Calculated properties

According to HSE06, Rb3PrTb2S6 in C2/m (remark: 4f levels left out) has a calculated least direct gap of 3.50 eV.

At the r2SCAN+rVV10 level, AlNb4Te8 in R3m shows a nearest neighbours (Al–Te) of 2.63 Å and a nearest neighbours (Nb–Te) of 2.71 Å.

According to r²SCAN, SrTiO3 in P2_1/m has a mean Bader basin volume (Sr) of 18.3 Å³, a mean Bader basin volume (Ti) of 7.9 Å³ and a mean Bader basin volume (O) of 18.2 Å³.

According to HSE06, Cs3TlMn2Cl8 in P-3m1 has a sizes of the largest moments within atomic spheres (Mn) of 4.28 μB.

According to r²SCAN, Zr6P2S in C2/m has an electrons per atom (filled shells, Zr 4d) of 3.1, a band centre from the Fermi level (filled shells, Zr 4d) of -1.97 eV, an electrons per atom (filled shells, P 3p) of 3.7, a band centre from the Fermi level (filled shells, P 3p) of -4.04 eV, an electrons per atom (filled shells, S 3p) of 4.4 and a band centre from the Fermi level (filled shells, S 3p) of -6.02 eV.

At the HSE06 level, AgNpH2Cl8 in P-1 shows a calculated least direct gap of 1.54 eV.

According to r2SCAN + spin-orbit coupling, CaAcPTe in R3m has a valence split off energy of 0.46 eV, a valence spin splitting of 0.00 meV, a conduction spin splitting of 6 meV and a conduction spin splitting coefficient α of 0.28 eV Å.

At the r²SCAN level, V2IrGe in P2_1/m shows an electrons per atom (filled shells, Ge 4p) of 3.1 and a band centre from the Fermi level (filled shells, Ge 4p) of -4.57 eV.

According to r²SCAN, Ba3YPtRuO9 in C2/m has an elastic constant (C46) of 7.9 GPa.

At the r²SCAN level, SrYGaS4 in P2_1/m shows a volume of 23.7 Å³/atom.

At the r²SCAN level, Gd2TiO5 in P21/c shows a distance to the next valence band of its spin of 0.00 eV.

According to r²SCAN, Sr2Cu(HSeO3)2(SeO3)2 in P-1 has an electron density of states mass of 13 m_e, an effective density of conduction states at 300 K of 1.1e+21 per cm³, a distance to the next conduction band of its spin of 2.07 eV, a hole density of states mass of 16 m_e, an effective density of valence states at 300 K of 1.6e+21 per cm³ and a distance to the next valence band of its spin of 0.39 eV.

At the r2SCAN + spin-orbit coupling level, Mn2Co21B6 in Fm-3m shows an orbital moments (spins along a, Mn) of 0.011 μB.

At the r2SCAN+rVV10 level, SrPd2Bi2 in C2/m shows a permittivity at 633 nm (ε1) of -0.51 and a permittivity at 633 nm (ε2) of 15.

At the r2SCAN+U level, Ba2TiVO6 in I4/mmm shows a mean spins with what they induce (V) of 1 μB.

According to r²SCAN, TiRuPtCu in Pmmm has a field gradient Vzz (Ti) of -1.39 ×10²¹ V/m², a field gradient's asymmetry (Ti) of 0.45, a quadrupole coupling size (Ti) of 8.28 MHz, a highest NQR line (Ti) of 1.74 MHz, a field gradient Vzz (Ru) of -8.43 ×10²¹ V/m² and a field gradient's asymmetry (Ru) of 0.52.

According to r²SCAN, SrAu2Si2 in P4/nmm has a mean Bader basin volume (Sr) of 17.8 Å³, a mean Bader basin volume (Au) of 24.7 Å³ and a mean Bader basin volume (Si) of 16.3 Å³.

According to r2SCAN+rVV10, Ag2PdAuCl8 in P-1 has a nearest neighbours (Pd–Cl) of 2.30 Å, a nearest neighbours (Au–Cl) of 2.31 Å and a nearest neighbours (Ag–Cl) of 2.53 Å.

At the r²SCAN level, La5Sn3O in P6_3/mcm shows a reflectance (450 nm) of 42 %, a reflectance (550 nm) of 48 %, a reflectance (633 nm) of 43 % and a reflectance (650 nm) of 42 %.

At the r²SCAN level, CuAl2O4 in Fd-3m shows an interband ε2 (3 eV) of 1.6 and an interband ε2 (5 eV) of 0.48.

According to r²SCAN, Ca3Mg2Ag4 in C2/m has a reflectance (450 nm) of 76 %, a reflectance (550 nm) of 77 %, a reflectance (633 nm) of 76 % and a reflectance (650 nm) of 77 %.

At the r²SCAN level, BaYMg2 in P4/mmm shows an interband ε2 (0.5 eV) of 56, an interband ε2 (0.75 eV) of 41, an interband ε2 (1 eV) of 25, an interband ε2 (1.25 eV) of 18, an interband ε2 (1.5 eV) of 15 and an interband ε2 (2 eV) of 11.

According to r²SCAN, Rh2TiAl in I4/mmm has a formation energy of -1.08 eV/atom.

According to r²SCAN, V3Mo in Fm-3m has a mean Bader basin volume (V) of 12.0 Å³ and a mean Bader basin volume (Mo) of 19.6 Å³.

At the r²SCAN level, Zr2Pd2Cu2InAl in P-4m2 shows a reflectance (450 nm) of 39 %, a reflectance (550 nm) of 39 %, a reflectance (633 nm) of 47 % and a reflectance (650 nm) of 49 %.

According to r²SCAN, Zr3Ru3SiP2 in P-62m has a resistivity times mean free path along worst axis of 28.8 ×10⁻¹⁶ Ω m².

At the r²SCAN level, MgPtAu in Cm shows a permittivity at 633 nm (ε1) of -6.2 and a permittivity at 633 nm (ε2) of 17.

According to r²SCAN, TbIrGe2 in Immm has an interband ε2 (3 eV) of 14 and an interband ε2 (5 eV) of 11.

According to r²SCAN, Ba2AuZn3Sn4 in P-4m2 has a mean Bader basin volume (Ba) of 27.5 Å³, a mean Bader basin volume (Au) of 27.3 Å³, a mean Bader basin volume (Zn) of 19.7 Å³ and a mean Bader basin volume (Sn) of 29.1 Å³.

At the r²SCAN level, SrPdSn6 in Amm2 shows a mean Bader basin volume (Sr) of 20.5 Å³, a mean Bader basin volume (Pd) of 21.6 Å³ and a mean Bader basin volume (Sn) of 28.8 Å³.

According to r²SCAN, Y3CrAl3Ge2 in P-62m has a bulk modulus of 87 GPa.

At the r²SCAN level, Cs4La3YO8 in R-3m shows a formation energy of -2.81 eV/atom.